Compound	System	Functional	Remark	Result
clean m-HfO2(001)	O atom (bonded to H and O; donating an H bond to O) of intact adsorbed H2O2, coverage 0.95 per nm²	PBEsol ΔSCF on r2SCAN+rVV10 geometries	its lab check passed, but had no case like this; the surface is metastable, as it has a lower form; at best metastable, as a reacted form is lower; a bond of the surface opens; less sure, as electrons probably drifted into a level that the hole pulls down	O 1s binding energy (referenced to the vacuum level of the adsorbate-free surface, calibrated to one measured line) 539.16 eV; oxygen 1s core-electron binding energy shift (ΔCEBE) from the same level in the substrate 2.97 eV
hydroxylated α-cristobalite SiO2(101) (single silanols, 4.9 OH/nm²)	O atom (in C3H9O5Si; bonded to 2 O) of the adsorbed product of the step O-SiMe(OMe)2* + O3 → O-Si(OMe)2(OOOMe)* (earlier: SiMe(OMe)3 binds at O-H and loses OMe as MeOH), coverage 0.61 per nm²	r2SCAN ΔSCF on r2SCAN+rVV10 geometries	its lab check passed, but had no case like this; the product may have lower forms; less sure, as electrons probably drifted into a level that the hole pulls down	O 1s binding energy (referenced to the vacuum level of the adsorbate-free surface, calibrated to one measured line) 540.73 eV; oxygen 1s core-electron binding energy shift (ΔCEBE) from the same level in the substrate 2.76 eV; final-state relaxation term in BE(O 1s) − BE(substrate O 1s) -0.49 eV
monoclinic ZrO2(-111) hydroxylated to 4.5 bridged OH groups/nm²	surface O atom (bonded to 3 Zr, and to Ti of the adsorbate; 0.7 Å below the adsorbate-free surface's top heavy atom) beside intact adsorbed TiCl4, coverage 0.75 per nm²	PBEsol ΔSCF on r2SCAN+rVV10 geometries	its lab check passed, but had no case like this; a bond of the surface opens	O 1s binding energy (referenced to the vacuum level of the adsorbate-free surface, calibrated to one measured line) 535.12 eV; oxygen 1s core-electron binding energy shift (ΔCEBE) from the same level in the substrate 0.29 eV
hydroxylated wurtzite ZnO(10-10), with 3.0 terminal OH, 3.0 bridging OH and 3.0 H2O per nm²	surface O atom (bonded to H and 3 Zn; donating an H bond to O; 1.7 Å below the adsorbate-free surface's top heavy atom) beside the adsorbed product of the step O-H* + TiCl4 → O-TiCl3* + HCl, coverage 0.75 per nm²	PBEsol ΔSCF on r2SCAN+rVV10 geometries	its lab check passed, but had no case like this; the product may have lower forms	O 1s binding energy (referenced to the vacuum level of the adsorbate-free surface, calibrated to one measured line) 536.79 eV; oxygen 1s core-electron binding energy shift (ΔCEBE) from the same level in the substrate 1.74 eV
hydroxylated α-Al2O3(1-102) (4.1 terminal OH/nm², 4.1 bridging OH/nm²)	O atom (in C5H7O2; bonded to C, and to Al of the surface; accepting an H bond from O; O-C 1.28 Å, O-surface Al 1.86 Å) of reacted acetylacetone (enol) (split into C5H7O2 (on Al) and H (on O)), coverage 0.82 per nm²	PBEsol ΔSCF on r2SCAN+rVV10 geometries	other products may be lower	O 1s binding energy (referenced to the vacuum level of the adsorbate-free surface, calibrated to one measured line) 536.94 eV; oxygen 1s core-electron binding energy shift (ΔCEBE) from the same level in the substrate 1.07 eV
clean (110) surface of In0.5Ga0.5As	O atom (bonded to O, and to Ga of the surface) of intact adsorbed O3, coverage 0.69 per nm²	PBEsol ΔSCF on r2SCAN+rVV10 geometries	its lab check passed, but had no case like this; the alloy is an ordered stand-in; at best metastable, as a reacted form is lower; less sure, as electrons probably drifted into a level that the hole pulls down	O 1s binding energy (referenced to the vacuum level of the adsorbate-free surface, calibrated to one measured line) 535.74 eV